Relaxed structures from a DFT study of an Al vacancy near the interface of SiO2 on the polar faces of Al0.25Ga0.75N

They can include metastable forms and reference structures, such as a clean host or a free molecule. Learned potentials proposed many of the starting structures, and made any amorphous part.

A periodic cell (Al19Ga59H6N75O73Si33, net moment 3 μB), relaxed in HSE06:
265
Lattice="11.4786 0 0 -0.4415 11.4701 0 0.8757 -0.6175 24.9292" pbc="T T T"
N 8.508 7.197 0.504
N 2.299 8.852 0.461
N 6.463 4.655 0.581
N 3.041 5.634 0.607
N 4.616 11.079 0.588
N 9.406 4.166 0.666
N 0.149 6.456 0.71
N 5.462 8.089 0.69
N 1.886 0.422 0.879
N 10.377 1.138 0.942
N 7.236 1.877 0.874
N 4.135 2.695 0.948
N 1.022 3.382 0.864
N 10.765 9.578 0.861
N 7.809 10.332 0.864
Ga 10.289 7.732 1.24
Ga 4.118 9.299 1.227
Ga 6.794 0.059 1.345
Ga 3.752 0.843 1.312
Ga 11.154 4.704 1.334
Ga 8.064 5.452 1.258
Ga 1.901 7.078 1.271
Ga 7.189 8.52 1.316
Al 1.061 10.075 1.293
Ga 9.015 2.401 1.397
Ga 2.78 3.931 1.447
Al 0.59 1.649 1.471
Ga 5.903 3.116 1.507
Al 9.492 10.864 1.452
N 8.038 5.462 3.234
N 10.275 7.733 3.221
N 4.103 9.253 3.242
N 1.107 9.993 3.212
N 6.776 0.095 3.306
N 3.729 0.874 3.291
N 0.63 1.651 3.332
N 8.977 2.418 3.347
N 11.171 4.701 3.284
N 1.971 7.026 3.253
N 7.174 8.505 3.275
N 9.453 10.808 3.325
N 5.912 3.21 3.409
N 2.806 4.003 3.367
N 5.008 6.23 3.575
Ga 1.956 0.337 3.882
Ga 10.326 1.135 3.932
Ga 1.023 3.442 3.95
Ga 9.398 4.218 3.922
Al 6.361 4.951 3.943
Al 3.21 5.75 3.932
Ga 0.158 6.494 3.875
Ga 8.512 7.241 3.9
Al 5.438 8.052 3.867
Al 2.391 8.773 3.891
Ga 10.787 9.512 3.868
Ga 7.668 10.288 3.919
Ga 4.575 11.039 3.924
Ga 7.218 1.872 3.965
Ga 4.125 2.665 3.958
N 1.942 0.351 5.828
N 6.338 4.973 5.834
N 3.221 5.762 5.831
N 5.421 8.047 5.792
N 2.404 8.748 5.819
N 10.778 9.523 5.817
N 10.321 1.125 5.867
N 7.194 1.848 5.902
N 4.117 2.661 5.893
N 0.996 3.453 5.88
N 9.444 4.226 5.87
N 0.187 6.462 5.851
N 8.526 7.255 5.853
N 7.628 10.322 5.88
N 4.599 11.023 5.892
Al 1.923 6.997 6.433
Ga 9.434 10.792 6.449
Al 6.768 0.096 6.486
Ga 3.701 0.851 6.484
Ga 0.618 1.63 6.473
Ga 8.984 2.408 6.456
Ga 5.9 3.189 6.498
Ga 2.779 3.963 6.466
Al 11.186 4.707 6.454
Ga 8.09 5.475 6.525
Ga 5.015 6.261 6.494
Ga 10.305 7.755 6.461
Ga 7.181 8.52 6.5
Al 4.143 9.269 6.454
Ga 1.057 10.043 6.457
N 11.185 4.675 8.337
N 1.93 6.971 8.333
N 6.763 0.117 8.382
N 3.674 0.894 8.437
N 0.652 1.586 8.416
N 8.979 2.393 8.375
N 5.868 3.234 8.448
N 2.812 3.926 8.396
N 10.279 7.779 8.408
N 4.181 9.241 8.367
N 1.069 10.104 8.422
N 9.442 10.776 8.385
N 8.04 5.452 8.474
N 5.064 6.254 8.492
N 7.138 8.49 8.465
Al 4.118 2.684 8.944
Ga 0.117 6.47 8.94
Ga 2.384 8.772 8.915
Al 1.958 0.378 9.046
Ga 10.312 1.11 8.97
Ga 7.212 1.917 9.024
Ga 1.033 3.398 9.037
Ga 9.419 4.172 9.019
Ga 3.281 5.693 9.029
Ga 7.662 10.291 9
Ga 4.564 11.05 9.025
Al 6.322 4.96 9.136
Ga 8.517 7.249 9.106
Al 5.425 8.016 9.148
Ga 10.78 9.546 9.075
N 4.088 2.732 10.779
N 2.361 8.696 10.849
N 10.301 1.123 10.872
N 9.436 4.111 10.928
N 0.157 6.494 10.862
N 7.697 10.299 10.916
N 1.993 0.394 10.997
N 7.257 1.921 10.971
N 0.993 3.316 10.98
N 3.206 5.731 11.011
N 8.537 7.248 11.045
N 4.532 11.028 11.013
N 6.316 4.938 11.097
N 5.345 8.084 11.14
N 10.829 9.586 11.074
Al 1.878 6.96 11.165
Ga 6.796 0.118 11.516
Ga 3.803 1.005 11.493
Al 9.025 2.374 11.548
Ga 11.199 4.679 11.522
Ga 9.435 10.839 11.537
Al 0.549 1.545 11.551
Ga 5.822 3.087 11.576
Ga 2.749 3.899 11.646
Ga 1.177 10.056 11.564
Ga 8.163 5.413 11.661
Ga 10.334 7.745 11.738
Ga 7.22 8.548 11.678
Al 3.943 9.339 11.654
Ga 4.974 6.223 11.798
O 5.075 1.995 13.031
O 2.689 9.722 13.109
O 11.714 0.948 13.164
O 9.319 2.137 13.237
H 2.802 3.791 13.17
O 6.939 -0.065 13.284
O 11.38 5.15 13.257
H 10.543 7.856 13.257
O 8.694 5.255 13.376
O 7.529 8.924 13.443
O 4.978 6.053 13.625
O 9.084 11.046 13.716
Si 10.3 1.084 13.944
Si 7.501 10.415 14.028
Si 10.08 5.236 14.189
Si 5.204 2.27 14.644
O 3.277 7.691 14.655
Si 3.005 9.27 14.689
O 6.377 3.409 14.786
O 4.386 10.045 14.924
Si 4.143 6.35 14.969
O 3.729 2.706 15.145
O 10.165 3.998 15.218
O 3.003 5.218 15.236
O 10.086 6.544 15.179
O 10.634 1.456 15.477
O 6.925 10.478 15.549
O 5.609 1.011 15.556
O 1.157 3.229 15.684
Si 2.69 3.741 15.82
O 1.875 9.536 15.814
O 7.751 5.573 15.901
Si 5.38 10.914 15.853
Si 11.071 2.946 16.005
Si 7.122 4.061 16.078
O 5.049 6.557 16.338
Si 8.943 6.652 16.296
O 8.63 8.246 16.532
O 8.141 2.998 16.74
O 10.913 9.632 16.651
O 5.933 4.253 17.164
Si 0.962 9.375 17.161
O 4.915 10.561 17.349
O 2.973 3.784 17.387
Si 9.466 9.374 17.358
O 10.626 3.043 17.57
O 8.605 10.723 17.636
Si 5.591 5.75 17.673
O 9.462 6.161 17.748
O 1.076 7.922 17.917
Si 9.073 2.951 18.075
O 1.428 10.521 18.227
O 6.92 6.261 18.502
Si 3.129 4.598 18.749
O 4.387 5.623 18.732
O 8.883 1.572 18.87
Si 8.431 5.761 18.931
O 9.872 8.897 18.854
Si 4.938 11 18.902
Si 8.473 0.024 18.964
O 1.827 5.528 18.98
O 4.487 0.875 19.093
O 8.584 4.148 19.067
O 6.902 -0.077 19.184
Si 1.383 7.054 19.28
Si 1.685 -0.391 19.751
O 3.392 3.413 19.802
O 4.449 9.716 19.782
O 2.101 1.158 19.947
O 2.61 7.797 20.016
Si 3.583 1.832 20.057
Si 9.955 9.827 20.186
O 11.193 10.852 20.177
O 8.914 6.472 20.293
O 11.58 6.878 20.278
O 8.665 10.775 20.271
Si 3.274 9.093 20.716
O 2.147 10.248 20.797
Si 10.189 7.112 21.064
O 10.048 8.705 21.321
O 4.338 1.854 21.479
O 5.769 -0.302 22.096
O 3.639 8.65 22.241
Si 5.245 1.122 22.573
O 10.107 6.464 22.578
O 6.177 8.593 23.091
O 5.395 4.209 23.194
O 6.447 1.921 23.302
O 8.828 4.071 23.257
O 11.521 4.272 23.284
O 2.785 4.729 23.304
O 1.569 7.321 23.264
O 10.236 1.91 23.386
O 1.565 0.883 23.52
O 7.424 6.243 23.461
Ga 6.031 10.313 23.514
O 8.202 -0.574 23.597
Ga 7.07 3.672 23.578
O 4.709 6.631 23.598
O 8.754 8.343 23.576
Si 2.714 8.387 23.564
O 10.348 10.35 23.635
O 4.136 0.668 23.739
Ga 1.205 5.584 23.685
Si 8.965 6.763 23.695
O 2.03 9.873 23.683
Si 10.234 3.46 23.766
Si 4.251 5.099 23.785
Ga 11.302 0.584 23.89
Si 6.189 7.255 23.919
Si 2.734 -0.049 24.049
Si 8.878 9.861 24.027
H 8.067 1.231 24.78
H 1.932 2.735 24.77
H 11.581 9.063 24.771
H 5.097 2.12 24.864

A periodic cell (Al19Ga59H6N75O73Si33, charge -1, net moment 2 μB), relaxed in HSE06:
265
Lattice="11.4786 0 0 -0.4415 11.4701 0 0.8757 -0.6175 24.9292" pbc="T T T"
N 8.507 7.198 0.506
N 2.292 8.854 0.463
N 6.465 4.655 0.584
N 3.041 5.641 0.608
N 5.483 8.165 0.623
N 4.609 11.088 0.578
N 9.402 4.171 0.673
N 0.15 6.458 0.72
N 1.882 0.424 0.885
N 7.23 1.881 0.881
N 1.025 3.387 0.876
N 10.763 9.582 0.868
N 7.815 10.344 0.865
N 10.376 1.144 0.951
N 4.133 2.703 0.955
Ga 10.285 7.732 1.249
Ga 4.123 9.297 1.227
Ga 6.787 0.061 1.343
Ga 3.753 0.849 1.317
Ga 11.152 4.706 1.346
Ga 8.053 5.458 1.279
Ga 1.908 7.076 1.294
Ga 7.178 8.524 1.318
Al 1.06 10.075 1.304
Ga 9.008 2.405 1.407
Al 0.591 1.656 1.483
Ga 5.899 3.129 1.525
Ga 2.787 3.947 1.467
Al 9.491 10.868 1.464
N 8.028 5.455 3.244
N 10.27 7.727 3.228
N 4.099 9.24 3.236
N 1.101 9.989 3.22
N 6.77 0.09 3.305
N 3.727 0.865 3.295
N 0.624 1.647 3.343
N 11.161 4.696 3.294
N 1.963 7.018 3.265
N 7.16 8.495 3.272
N 9.445 10.803 3.333
N 8.971 2.413 3.355
N 5.908 3.206 3.422
N 2.797 3.997 3.382
N 4.995 6.205 3.491
Al 5.408 7.945 3.835
Ga 1.955 0.333 3.882
Ga 10.318 1.132 3.934
Ga 9.379 4.219 3.926
Al 6.283 5.004 3.923
Al 3.292 5.761 3.917
Ga 0.163 6.488 3.878
Ga 8.495 7.232 3.895
Al 2.392 8.759 3.888
Ga 10.78 9.505 3.869
Ga 7.65 10.271 3.915
Ga 4.572 11.015 3.917
Ga 7.205 1.873 3.967
Ga 4.122 2.666 3.959
Ga 1.024 3.446 3.954
N 1.935 0.344 5.832
N 6.345 4.952 5.844
N 3.195 5.749 5.847
N 5.417 8.053 5.795
N 2.397 8.739 5.824
N 10.769 9.516 5.82
N 10.313 1.117 5.872
N 7.189 1.837 5.908
N 4.11 2.653 5.9
N 0.986 3.444 5.887
N 9.44 4.217 5.877
N 0.175 6.456 5.859
N 8.516 7.247 5.854
N 7.621 10.315 5.88
N 4.592 11.017 5.892
Ga 5.006 6.25 6.43
Al 1.917 6.982 6.43
Al 4.143 9.257 6.444
Ga 1.052 10.032 6.446
Ga 9.423 10.785 6.441
Al 6.761 0.087 6.478
Ga 3.697 0.845 6.476
Ga 0.61 1.626 6.466
Ga 8.975 2.403 6.452
Ga 5.897 3.188 6.492
Ga 2.772 3.962 6.46
Al 11.177 4.699 6.452
Ga 8.076 5.464 6.519
Ga 10.292 7.744 6.452
Ga 7.163 8.51 6.489
N 11.177 4.666 8.34
N 1.919 6.965 8.343
N 6.755 0.109 8.38
N 3.666 0.884 8.44
N 0.641 1.58 8.414
N 8.971 2.387 8.376
N 2.803 3.914 8.4
N 10.267 7.77 8.404
N 4.172 9.235 8.366
N 1.057 10.095 8.418
N 9.43 10.77 8.383
N 5.86 3.223 8.453
N 8.035 5.445 8.478
N 5.059 6.246 8.481
N 7.132 8.483 8.465
Al 4.112 2.677 8.938
Ga 0.105 6.463 8.931
Ga 2.378 8.767 8.901
Al 1.944 0.37 9.025
Ga 10.301 1.104 8.96
Ga 7.202 1.909 9.017
Ga 1.027 3.392 9.03
Ga 9.409 4.166 9.015
Ga 3.284 5.684 9.008
Ga 7.649 10.281 8.991
Ga 4.558 11.038 9.013
Al 6.312 4.956 9.121
Ga 8.505 7.24 9.1
Al 5.417 8.001 9.13
Ga 10.765 9.535 9.055
N 4.08 2.719 10.781
N 2.352 8.692 10.842
N 10.293 1.117 10.868
N 9.429 4.104 10.93
N 0.146 6.486 10.858
N 7.684 10.292 10.913
N 1.974 0.382 10.982
N 7.251 1.912 10.968
N 0.986 3.308 10.979
N 3.201 5.721 11.006
N 8.528 7.241 11.045
N 4.524 11.018 11.01
N 6.309 4.93 11.095
Al 1.872 6.951 11.131
N 5.337 8.077 11.137
N 10.811 9.574 11.059
Ga 3.781 0.984 11.446
Ga 6.785 0.114 11.512
Al 0.539 1.54 11.541
Al 9.016 2.367 11.542
Ga 11.193 4.673 11.515
Ga 1.155 10.042 11.518
Ga 9.423 10.831 11.514
Ga 5.818 3.081 11.573
Ga 2.743 3.893 11.642
Ga 8.154 5.405 11.659
Ga 10.324 7.735 11.729
Ga 7.21 8.541 11.672
Al 3.936 9.327 11.653
Ga 4.968 6.217 11.788
O 5.108 2.02 13.044
O 2.727 9.69 13.116
O 11.712 0.953 13.159
O 9.312 2.136 13.235
H 2.796 3.786 13.167
H 10.538 7.853 13.247
O 6.933 -0.074 13.282
O 11.377 5.142 13.253
O 8.692 5.258 13.379
O 7.528 8.92 13.44
O 4.98 6.064 13.623
O 9.082 11.045 13.719
Si 10.297 1.083 13.937
Si 7.502 10.412 14.023
Si 10.08 5.236 14.185
Si 5.227 2.281 14.65
O 3.3 7.694 14.716
Si 3.024 9.27 14.699
O 6.391 3.427 14.81
Si 4.163 6.346 14.979
O 4.391 10.062 14.954
O 3.748 2.703 15.159
O 10.174 4.002 15.222
O 3.02 5.214 15.239
O 10.094 6.544 15.179
O 10.639 1.458 15.47
O 6.938 10.479 15.549
O 5.639 1.025 15.566
O 1.171 3.226 15.682
Si 2.704 3.739 15.822
O 1.873 9.546 15.807
O 7.769 5.571 15.922
Si 5.4 10.927 15.865
Si 11.083 2.945 15.999
Si 7.143 4.059 16.102
O 5.08 6.533 16.345
Si 8.959 6.654 16.304
O 8.64 8.248 16.539
O 10.915 9.644 16.658
O 8.165 2.991 16.752
O 5.965 4.241 17.202
Si 0.968 9.386 17.159
O 2.983 3.79 17.39
Si 9.47 9.379 17.366
O 4.95 10.579 17.368
O 10.649 3.04 17.569
O 8.602 10.725 17.649
Si 5.615 5.742 17.69
O 9.485 6.169 17.756
O 1.081 7.935 17.919
Si 9.101 2.95 18.085
O 1.44 10.535 18.219
O 6.942 6.262 18.517
O 4.403 5.625 18.74
Si 3.139 4.606 18.752
Si 5.395 -0.455 18.923
O 8.914 1.574 18.884
Si 8.457 5.766 18.942
O 9.876 8.9 18.86
Si 8.486 0.03 18.983
O 1.841 5.543 18.972
O 4.495 0.887 19.102
O 8.616 4.152 19.072
O 6.914 -0.051 19.212
Si 1.395 7.066 19.282
Si 1.694 -0.381 19.745
O 3.395 3.422 19.806
O 4.46 9.728 19.792
O 2.106 1.169 19.941
O 2.625 7.811 20.008
Si 3.588 1.842 20.068
Si 9.969 9.83 20.193
O 11.2 10.862 20.16
O 8.938 6.479 20.299
O 11.597 6.881 20.281
O 8.676 10.773 20.284
Si 3.282 9.103 20.726
O 2.152 10.258 20.789
Si 10.211 7.115 21.08
O 10.08 8.71 21.325
O 4.335 1.864 21.488
O 5.763 -0.29 22.099
O 3.629 8.657 22.248
Si 5.243 1.132 22.587
O 10.119 6.47 22.588
O 6.189 8.599 22.986
O 5.396 4.228 23.189
O 6.446 1.937 23.302
O 8.829 4.075 23.256
O 11.522 4.279 23.292
O 2.792 4.756 23.293
O 1.559 7.329 23.264
O 10.241 1.92 23.385
O 7.431 6.257 23.437
O 1.562 0.888 23.521
Ga 6.03 10.297 23.505
O 8.197 -0.577 23.594
Ga 7.066 3.692 23.591
O 4.717 6.652 23.591
Si 2.706 8.39 23.578
O 8.77 8.352 23.571
O 10.344 10.366 23.626
O 4.129 0.679 23.744
Ga 1.21 5.589 23.703
Si 8.968 6.77 23.703
O 2.027 9.881 23.68
Si 10.233 3.469 23.777
Si 4.257 5.122 23.79
Ga 11.3 0.595 23.906
Si 6.202 7.294 23.878
Si 8.88 9.869 24.033
Si 2.729 -0.043 24.059
H 8.056 1.242 24.788
H 1.937 2.741 24.783
H 11.578 9.065 24.778
H 5.095 2.133 24.873

A periodic cell (Al19Ga59H6N75O73Si33, charge -2, net moment 1 μB), relaxed in HSE06:
265
Lattice="11.4786 0 0 -0.4415 11.4701 0 0.8757 -0.6175 24.9292" pbc="T T T"
N 8.493 7.202 0.509
N 2.287 8.847 0.472
N 6.45 4.665 0.6
N 5.483 8.182 0.622
N 4.591 11.085 0.584
N 9.385 4.171 0.68
N 3.129 5.664 0.657
N 0.144 6.455 0.718
N 1.865 0.412 0.89
N 7.212 1.884 0.886
N 1.006 3.372 0.882
N 10.753 9.579 0.867
N 7.806 10.347 0.866
N 10.363 1.143 0.957
N 4.11 2.701 0.969
Ga 10.292 7.72 1.23
Ga 4.105 9.283 1.223
Ga 6.771 0.062 1.333
Ga 3.735 0.855 1.31
Ga 11.152 4.705 1.329
Ga 8.042 5.46 1.278
Ga 1.966 6.998 1.264
Ga 7.169 8.526 1.313
Al 1.056 10.056 1.298
Ga 8.991 2.408 1.401
Ga 2.788 4.025 1.426
Al 0.583 1.656 1.482
Ga 5.873 3.137 1.522
Al 9.483 10.865 1.457
N 8.021 5.454 3.249
N 10.259 7.724 3.224
N 4.09 9.238 3.243
N 1.09 9.985 3.223
N 6.757 0.09 3.304
N 3.714 0.863 3.299
N 0.612 1.643 3.346
N 11.151 4.693 3.291
N 1.954 7.014 3.275
N 7.153 8.498 3.273
N 9.434 10.801 3.332
N 8.957 2.412 3.355
N 5.896 3.206 3.426
N 2.787 3.997 3.378
N 5.001 6.212 3.564
Al 5.402 7.951 3.837
Ga 1.943 0.329 3.871
Ga 10.306 1.132 3.92
Ga 4.101 2.673 3.94
Ga 1.023 3.449 3.933
Ga 9.374 4.22 3.915
Al 6.28 5 3.928
Al 3.285 5.759 3.893
Ga 0.162 6.486 3.856
Ga 8.486 7.231 3.883
Al 2.381 8.747 3.876
Ga 10.769 9.499 3.854
Ga 7.638 10.271 3.902
Ga 4.557 11.014 3.906
Ga 7.189 1.874 3.956
N 1.92 0.342 5.832
N 3.179 5.745 5.848
N 8.501 7.244 5.85
N 5.409 8.065 5.804
N 2.384 8.738 5.825
N 10.753 9.513 5.815
N 10.296 1.118 5.864
N 7.175 1.834 5.904
N 4.097 2.652 5.896
N 0.974 3.444 5.879
N 9.429 4.215 5.873
N 6.342 4.939 5.853
N 0.161 6.453 5.856
N 7.607 10.314 5.874
N 4.577 11.018 5.891
Ga 0.593 1.629 6.442
Ga 8.959 2.404 6.438
Ga 2.76 3.961 6.445
Al 11.166 4.697 6.436
Ga 4.995 6.248 6.383
Al 1.903 6.978 6.415
Ga 10.278 7.736 6.431
Al 4.129 9.258 6.434
Ga 1.038 10.027 6.426
Ga 9.406 10.786 6.419
Al 6.747 0.086 6.464
Ga 3.686 0.848 6.46
Ga 5.883 3.182 6.484
Ga 8.067 5.461 6.511
Ga 7.153 8.51 6.48
N 11.161 4.664 8.332
N 1.904 6.963 8.341
N 6.738 0.107 8.371
N 3.649 0.882 8.437
N 0.617 1.585 8.397
N 8.953 2.388 8.367
N 2.79 3.911 8.396
N 10.246 7.761 8.389
N 4.155 9.231 8.361
N 1.033 10.088 8.411
N 9.406 10.774 8.367
N 5.844 3.219 8.452
N 8.021 5.441 8.475
N 5.047 6.243 8.473
N 7.118 8.481 8.461
Ga 10.281 1.105 8.94
Al 4.098 2.677 8.93
Ga 0.088 6.461 8.913
Ga 2.365 8.764 8.884
Al 1.917 0.372 8.979
Ga 7.186 1.907 9.007
Ga 1.014 3.394 9.013
Ga 9.394 4.165 9.005
Ga 3.276 5.682 8.993
Ga 10.728 9.528 9.013
Ga 7.628 10.28 8.976
Ga 4.545 11.03 8.994
Al 6.296 4.955 9.111
Ga 8.487 7.234 9.089
Al 5.403 7.994 9.117
N 4.065 2.707 10.784
N 0.128 6.487 10.843
N 2.328 8.699 10.839
N 1.933 0.376 10.939
N 10.273 1.117 10.852
N 9.415 4.103 10.924
N 7.656 10.292 10.9
N 7.238 1.907 10.959
N 0.973 3.31 10.966
N 3.187 5.72 11.003
N 8.509 7.234 11.037
N 10.758 9.565 11.018
N 4.505 11.008 10.996
N 6.296 4.926 11.092
Al 1.855 6.949 11.113
N 5.323 8.072 11.126
Ga 3.738 0.955 11.363
Ga 1.088 10.037 11.391
Ga 6.76 0.115 11.506
Al 0.516 1.547 11.515
Al 8.999 2.366 11.53
Ga 11.18 4.674 11.501
Ga 9.391 10.834 11.492
Ga 5.809 3.078 11.579
Ga 2.729 3.89 11.639
Ga 8.141 5.402 11.658
Ga 10.301 7.728 11.712
Ga 7.192 8.538 11.659
Al 3.924 9.316 11.67
Ga 4.957 6.216 11.78
O 11.711 0.972 13.139
O 5.168 2.07 13.068
O 9.305 2.142 13.225
H 2.784 3.774 13.165
O 11.38 5.15 13.239
H 10.529 7.864 13.227
O 2.847 9.613 13.152
O 6.921 -0.093 13.274
O 8.699 5.266 13.379
O 7.539 8.917 13.426
O 4.988 6.092 13.618
O 9.085 11.052 13.687
Si 10.299 1.092 13.917
Si 7.511 10.409 14.007
Si 10.09 5.241 14.181
Si 5.273 2.297 14.669
Si 3.085 9.253 14.743
O 6.419 3.455 14.856
O 3.342 7.681 14.85
Si 4.204 6.326 15.003
O 4.429 10.066 15.039
O 3.784 2.68 15.186
O 10.206 4.005 15.217
O 3.061 5.188 15.23
O 10.112 6.548 15.178
O 10.649 1.46 15.452
O 6.989 10.488 15.544
O 5.704 1.039 15.578
O 1.203 3.21 15.675
Si 2.737 3.723 15.83
O 1.884 9.556 15.802
Si 5.459 10.945 15.9
Si 11.112 2.94 15.987
O 7.813 5.559 15.956
Si 7.187 4.05 16.148
Si 8.994 6.656 16.322
O 5.147 6.472 16.354
O 8.665 8.247 16.556
O 10.925 9.662 16.673
O 8.218 2.973 16.769
Si 0.986 9.396 17.158
O 6.032 4.211 17.274
O 3.004 3.801 17.398
Si 9.484 9.385 17.389
O 5.056 10.613 17.415
O 10.698 3.032 17.562
Si 5.662 5.718 17.725
O 8.6 10.719 17.684
O 9.534 6.175 17.769
O 1.087 7.944 17.921
Si 9.157 2.943 18.099
O 1.467 10.546 18.212
O 6.987 6.258 18.538
Si 3.163 4.615 18.764
O 4.435 5.625 18.756
O 8.982 1.571 18.908
O 9.896 8.901 18.876
Si 5.442 -0.431 18.972
Si 8.518 0.037 19.028
O 1.869 5.559 18.964
Si 8.506 5.767 18.957
O 4.519 0.897 19.12
O 8.676 4.153 19.076
O 6.951 -0.001 19.292
Si 1.417 7.079 19.288
Si 1.723 -0.371 19.74
O 3.415 3.428 19.81
O 4.497 9.737 19.81
O 2.12 1.182 19.926
O 2.65 7.837 19.99
Si 3.603 1.851 20.084
Si 10.006 9.826 20.213
O 11.229 10.865 20.152
O 8.976 6.487 20.308
O 11.626 6.878 20.292
O 8.713 10.769 20.317
Si 3.308 9.114 20.738
O 2.185 10.278 20.782
Si 10.245 7.113 21.107
O 10.132 8.71 21.341
O 4.332 1.864 21.506
O 5.75 -0.286 22.117
O 3.632 8.654 22.25
Si 5.239 1.139 22.614
O 10.113 6.466 22.601
O 6.183 8.587 22.988
O 5.354 4.234 23.213
O 2.799 4.794 23.162
O 6.443 1.946 23.315
O 8.804 4.076 23.269
O 11.502 4.287 23.304
O 1.542 7.339 23.28
O 10.229 1.925 23.39
O 7.416 6.258 23.441
O 1.551 0.864 23.511
Ga 6.009 10.28 23.515
O 8.176 -0.584 23.598
Ga 7.021 3.731 23.611
O 4.683 6.655 23.598
Si 2.718 8.367 23.591
O 8.772 8.353 23.563
O 10.326 10.377 23.623
Ga 1.255 5.563 23.697
Si 8.951 6.77 23.708
O 2.042 9.869 23.679
O 4.116 0.681 23.758
Si 10.214 3.477 23.783
Ga 11.29 0.602 23.914
Si 4.202 5.109 23.878
Si 6.164 7.278 23.884
Si 8.866 9.869 24.034
Si 2.72 -0.056 24.063
H 8.032 1.256 24.793
H 1.926 2.735 24.789
H 11.579 9.059 24.776
H 5.077 2.142 24.888
